Computed values

Crystal  Space group  Theory  Result  experiment
As2Br2Cl12  P-1  PBE+D3  density 2.45 g/cm^3  -
C2F5Si  C2/m  r2SCAN+rVV10  density 2.15 g/cm^3; decomposition energy ΔE_d (compound minus competing phases) 48 meV/atom; cohesive energy 5.48 eV per atom; total density of states (TDOS) at E_F 0.00 per eV per atom  -
Zr-Ru-Ir-Sn compound Zr3RuIr2Sn3  I-4m2  r2SCAN  density 9.61 g/cm^3; decomposition energy ΔE_d (compound minus competing phases) 98 meV/atom; cohesive energy 5.93 eV per atom; total density of states (TDOS) at E_F 1.60 per eV per atom  -
calcium copper oxide CaCu2O4  Cmmm  r2SCAN  density 4.38 g/cm^3; cohesive energy 4.47 eV per atom  -
barium palladium sulfide BaPdS2  Cmcm  r2SCAN  density 4.94 g/cm^3; decomposition energy ΔE_d (compound minus competing phases) 5 meV/atom; cohesive energy 4.45 eV per atom  -
barium bismuth protactinium oxide Ba2BiPaO6  Fm-3m  r2SCAN  density 7.52 g/cm^3; decomposition energy ΔE_d (compound minus competing phases) 64 meV/atom; cohesive energy 5.89 eV per atom  -
cubic perovskite Cl3CsGe  -  r2SCAN+rVV10  density 3.61 g/cm^3; decomposition energy ΔE_d (compound minus competing phases) 20 meV/atom; cohesive energy 3.33 eV per atom  Cl3CsGe (hexagonal): density 3.15 g/cm³ (298 K)
(C4H7N)2(Br2)  P-1  r2SCAN+D4  density 1.71 g/cm^3  -
scandium titanium oxide ScTi3O6  R3  r2SCAN  density 4.38 g/cm^3; cohesive energy 6.80 eV per atom; total density of states (TDOS) at E_F 0.23 per eV per atom  -
titanium indium boride Ti2InB2  P-6m2  PBE  density 5.91 g/cm^3; decomposition energy ΔE_d (compound minus competing phases) -35 meV/atom; cohesive energy 5.81 eV per atom; total density of states (TDOS) at E_F 0.29 per eV per atom  -
Heusler AlHfPd2  Fm-3m  PBE  density 10.44 g/cm^3; decomposition energy ΔE_d (compound minus competing phases) -5 meV/atom; cohesive energy 5.12 eV per atom; total density of states (TDOS) at E_F 0.59 per eV per atom  -
Li4Ba3Sb4  Immm  r2SCAN+rVV10  density 4.90 g/cm^3; decomposition energy ΔE_d (compound minus competing phases) -13 meV/atom; cohesive energy 3.29 eV per atom  -